Task: estimate the r²SCAN+rVV10 result for the band of the bend of OH bonded to two Hf (the highest in wavenumber of 3 such; one mode per cell) at the reacting site after the step O-H* + HfCl4 → O-HfCl3* + HCl on hydroxylated monoclinic HfO2(-111), with 2.3 terminal OH and 2.3 bridging OH per nm² (1.3 nm² cell) (remark: not checked against measurements; the product may have lower forms).
Answer: I<sub>IR</sub> per cell (E ⊥ surface) 0.9 km/mol